DFT results

Compound & Space group & System & Theory & Remark & Result \\
\hline
TiSi2 & Fddd & Li migration by the vacancy mechanism, on Si's site, paired with a vacancy of Si, axes a < b < c & optB86b-vdW on r2SCAN geometries & not checked against measurements; activation energies built on it missed their lab check & migration barrier (in all three dimensions) 0.99 eV; top of the highest hop in which the guest moves (above the lowest guest-vacancy pair) 0.11 eV \\
TiC & Fm-3m & migration of the Pt interstitial & r2SCAN & not checked against measurements & migration barrier (in all three dimensions) 2.92 eV; solution energy at the highest saddle (against bulk Pt) 9.85 eV; energy of the true interstitial above the lowest form, where it takes a host atom's site 2.76 eV; migration barrier as a true interstitial, never resting on a host atom's site 0.66 eV \\
TiB$_2$ & P6/mmm & migration of the Mo interstitial & HSE06 on r2SCAN geometries & not checked against measurements; a hybrid on so coarse a k-mesh is unreliable in a metal & migration barrier (within the (001) plane) 0.86 eV \\
anatase TiO$_2$ & - & migration of the Si interstitial, path: the lowest for long-range travel, charge +4 & HSE06 & not checked against measurements & migration barrier 1.76 eV; migration volume (positive if pressure raises the barrier) -2.4 Å³; slope of the migration barrier with tensile biaxial strain in the (001) plane -27 meV/%; slope of the migration barrier with tensile strain under uniaxial stress along [100] (minimum over orientations) -14 meV/%; slope of the migration barrier with tensile strain under uniaxial stress along [100] (maximum over orientations) -7 meV/% \\
Al$_4$Ca & I4/mmm & Ca_Al–V_Al defect complex & PBEsol & the same calculation in r2SCAN missed its lab check on diffusion in compounds & migration barrier (in the basal plane) 1.40 eV; activation energy of diffusion, formation plus migration (in the basal plane, stoichiometric crystal at 300 °C) 3.47 eV; migration barrier counted from the lowest metastable state on its path (in the basal plane) 1.05 eV; migration barrier (along c) 2.26 eV; activation energy of diffusion, formation plus migration (along c, stoichiometric crystal at 300 °C) 4.32 eV \\
IrSi & Pnma & Ir_Si–V_Si defect complex & PBEsol & the same calculation in r2SCAN missed its lab check on diffusion in compounds; the perfect crystal would probably distort at 0 K; the crystal distorts easily, so it may depend on the cell & migration barrier (along b) 0.88 eV \\
the Si vacancy on Si-terminated MnP-type NiSi(101) & - & top atoms shifted to the lowest form found in the cut's own cell & r2SCAN & this method missed its lab check on pure metals' adatoms; this form of the face wouldn't be stable in equilibrium & migration barrier (along [010]) 0.26 eV; activation energy of diffusion, formation plus migration (along [010], stoichiometric crystal at 300 °C) 0.91 eV \\
Ta & P4$_2$/mnm & migration of the Cu interstitial & RPBE on r2SCAN geometries & not checked against measurements; activation energies built on it missed their lab check & migration barrier (along [001]) 0.83 eV; migration barrier (in all three dimensions) 0.98 eV \\
diffusion of the O self-interstitial in bulk rock-salt MgO & - & charge -2 & DD-PBE0 & not checked against measurements; no finite-size charge correction & migration barrier 0.34 eV \\
Rh & Fm-3m & Ag diffusion by exchange with a vacancy, on Rh's site, paired with a vacancy of Rh & PBEsol on r2SCAN geometries & not checked against measurements & migration barrier (in all three dimensions) 2.04 eV; top of the highest hop in which the guest moves (above the lowest guest-vacancy pair) 1.21 eV; solute-vacancy binding energy (positive if they attract) 0.23 eV \\
hexagonal GaN & - & migration of the Zn interstitial, path: the lowest for long-range travel within one plane, charge +2 & r2SCAN & not checked against measurements & migration barrier 1.07 eV \\
Al3Sc & Pm-3m & Rh migration by the vacancy mechanism, on Al's site, paired with a vacancy of Al & optB86b-vdW on r2SCAN geometries & not checked against measurements; activation energies built on it missed their lab check & migration barrier (in all three dimensions) 1.57 eV; top of the highest hop in which the guest moves (above the lowest guest-vacancy pair) 1.57 eV \\
Hf & P63/mmc & Hf migration by the vacancy mechanism, self-diffusion & RPBE on r2SCAN geometries & not checked against measurements & migration barrier (in all three dimensions) 0.99 eV \\
the Ni adatom on Ni-terminated δ-Ni2Si(100) & - & ideal cut, lowest-energy termination & r2SCAN & this method missed its lab check on pure metals' adatoms & migration barrier (along [010]) 1.10 eV; activation energy of diffusion, formation plus migration (along [010], stoichiometric crystal at 300 °C) 1.49 eV; migration barrier counted from the lowest metastable state on its path (along [010]) 0.53 eV \\
bixbyite In2O3 & Ia-3 & N migration by the interstitial mechanism, path: the lowest for long-range travel, charge +3 & PBEsol & not checked against measurements & migration barrier 0.86 eV \\
cubic BN & - & migration of the Na interstitial, path: the lowest for long-range travel, charge +1 & r2SCAN & not checked against measurements & migration barrier 1.81 eV; migration volume (positive if pressure raises the barrier) 3.5 Å³; slope of the migration barrier with tensile biaxial strain in the (001) plane -135 meV/%; slope of the migration barrier with tensile strain under uniaxial stress along [110] (minimum over orientations) -214 meV/%; slope of the migration barrier with tensile strain under uniaxial stress along [110] (maximum over orientations) 78 meV/% \\
RhSi & Pnma & Rh vacancy & RPBE & the same calculation in r2SCAN missed its lab check on diffusion in compounds; a lower path may exist & migration barrier (along a) 2.38 eV; activation energy of diffusion, formation plus migration (along a, stoichiometric crystal at 300 °C) 4.34 eV; migration barrier (along b) 2.52 eV; activation energy of diffusion, formation plus migration (along b, stoichiometric crystal at 300 °C) 4.48 eV; migration barrier (along c) 3.04 eV; activation energy of diffusion, formation plus migration (along c, stoichiometric crystal at 300 °C) 5.00 eV \\
TaN & P-6m2 & Si diffusion by exchange with a vacancy, on Ta's site, paired with a vacancy of Ta & PBEsol on r2SCAN geometries & not checked against measurements; a structure wasn't relaxed in its final electronic state; activation energies built on it missed their lab check & migration barrier (within the (001) plane) 3.68 eV; upper bound on the migration barrier (in all three dimensions) 4.78 eV; top of the highest hop in which the guest moves (above the lowest guest-vacancy pair) 3.69 eV \\
monoclinic ZrO$_2$ & - & migration of the Al interstitial, path: the lowest for long-range travel within one plane, charge +3 & PBEsol & not checked against measurements & migration barrier 2.21 eV; migration volume (positive if pressure raises the barrier) -1.7 Å³; slope of the migration barrier with tensile biaxial strain in the (001) plane -96 meV/%; slope of the migration barrier with tensile strain under uniaxial stress along [100] 75 meV/% \\
CuAu-type InGaAs$_2$ & - & migration of the La interstitial, an ordered alloy, path: the lowest for long-range travel within one plane, charge +3 & HSE06 & not checked against measurements & migration barrier 0.81 eV \\
cubic Y$_2$O$_3$ & - & N–vacancy pair moving on the O sublattice, path: the lowest for long-range travel, charge +1 & PBEsol & not checked against measurements & migration barrier 1.40 eV \\
TaSi2 & P6222 & Ni migration by the interstitial mechanism & RPBE on r2SCAN geometries & not checked against measurements & migration barrier (along [100]) 2.17 eV; migration barrier (in all three dimensions) 2.38 eV; solution energy at the highest saddle (against bulk Ni) 3.29 eV \\
CaSi & Cmcm & Ca_Si–V_Si defect complex & PBEsol & the same calculation in r2SCAN missed its lab check on diffusion in compounds & migration barrier (along c) 1.72 eV; activation energy of diffusion, formation plus migration (along c, stoichiometric crystal at 300 °C) 5.58 eV; migration barrier counted from the lowest metastable state on its path (along c) 0.71 eV \\
cubic diamond (C) & - & migration of the Au interstitial, path: the lowest for long-range travel, charge +1 & r2SCAN & - & migration barrier 5.17 eV \\
Nb2N & P-31m & Co migration by the vacancy mechanism, on Nb's site, paired with a vacancy of Nb & r2SCAN & not checked against measurements; a lower path may be missing; activation energies built on it missed their lab check & migration barrier (within the (001) plane) 2.78 eV; upper bound on the migration barrier (in all three dimensions) 3.07 eV; top of the highest hop in which the guest moves (above the lowest guest-vacancy pair) 1.56 eV \\
Mo & Im-3m & Pt migration by the vacancy mechanism, path: the lowest for long-range travel, on Mo's site, paired with a vacancy of Mo & RPBE & - & migration barrier 1.31 eV \\
zinc-blende GaP & F-43m & Li migration by the interstitial mechanism, path: the lowest for long-range travel, charge +1 & HSE06 & not checked against measurements & migration barrier 0.65 eV; migration volume (positive if pressure raises the barrier) 2.0 Å³; slope of the migration barrier with tensile biaxial strain in the (001) plane -13 meV/%; slope of the migration barrier with tensile strain under uniaxial stress along [110] (minimum over orientations) -17 meV/%; slope of the migration barrier with tensile strain under uniaxial stress along [110] (maximum over orientations) 4 meV/% \\
4H-SiC & - & migration of the W interstitial, path: the lowest for long-range travel within one plane, charge 0 & PBEsol & not checked against measurements & migration barrier 2.94 eV \\
Si adatom on the Si-terminated (112) surface of ThSi$_2$-type LaSi$_2$ & - & ideal cut, lowest-energy termination & PBEsol & the same calculation in r2SCAN missed its lab check on pure metals' adatoms; a lower path may exist; this ideal face wouldn't be stable in equilibrium & migration barrier (along [-110]) 1.41 eV \\
TiAl$_3$ & I4/mmm & Sn diffusion by exchange with a vacancy, on Al's site, paired with a vacancy of Al & PBEsol on r2SCAN geometries & not checked against measurements; an upper bound; activation energies built on it missed their lab check & migration barrier (within the (001) plane) 0.82 eV; upper bound on the migration barrier (in all three dimensions) 1.48 eV; top of the highest hop in which the guest moves (above the lowest guest-vacancy pair) 0.67 eV \\
diffusion of the Co vacancy along the Σ5 (310)[001] symmetric tilt grain boundary in fluorite CoSi2 & - & - & RPBE & not checked against measurements & migration barrier (along [001]) 2.43 eV; migration barrier (along [1-30]) 3.12 eV; migration barrier in the easiest direction minus the bulk's 0.11 eV; migration barrier in the easiest direction minus the bulk's, plus the segregation energy -0.96 eV \\
Al surface vacancy at the fcc Al (110) surface & - & ideal cut & RPBE & the same calculation in r2SCAN missed its lab check on pure metals' adatoms; this ideal face wouldn't be stable in equilibrium & migration barrier (along [-110]) 0.50 eV; migration barrier (across [-110]) 0.50 eV \\